With RPBE//rev-vdW-DF2, we obtain for Ta(CH$_{2}$)(CH$_{3}$)(ads) → Ta(CH$_{3}$)(ads) + CH$_{2}$(ads) on TaSi$_{2}$(10$\bar{1}$2) with Si termination a forward barrier E$_{a}$,fwd, referenced to the adsorbed reactant of 1.12 eV.
With LAK on r²SCAN geometries, we obtain for an O atom (bonded to 2 Ga and 1 Zn; 2.53 Å from the defect) at an O vacancy (charge +2; the missing O was bonded to 2 Ga and 1 Zn; nearest metals Zn at 1.8 Å, Ga at 2.2 Å, Ga at 2.3 Å, Zn at 2.9 Å and Zn at 3.4 Å) in InGaZnO$_{4}$ in the amorphous phase (remark: such values missed their lab check; a learned potential made the glass) a NQCC C_Q for ¹⁷O of 4.24 MHz.